formula & symmetry & system & functional & remark & result \\
\hline
GdAgSe2 & I41md & - & PBEsol+SOC & - & largest local magnetic moment (spin contribution) 6.695 μB; maximum absolute m$_{orb}$ over all atomic sites 0.064 μB \\
InAl$_5$As$_3$Sb$_3$ & P3m1, No. 156 & - & SOGGA11-X & - & calculated lowest direct bandgap 2.647 eV \\
SrPtSn$_2$Ge & I4mm, No. 107 & constrained to the SrNiSn$_2$Ge lattice & PET-OMat-S (machine-learned potential) & - & c$_{44}$ 27.83 GPa; VRH Poisson's ratio 0.380; polycrystalline longitudinal sound velocity 3.689 km/s; polycrystalline transverse sound velocity 1.620 km/s; Debye temperature (elastic) 191.0 K \\
La$_2$VNiO$_6$ & R$\bar{3}$, No. 148 & biaxially strained by +1% in the (0001) plane & MS-B86bl & not the ground state & largest local magnetic moment (spin contribution) 1.607 μB \\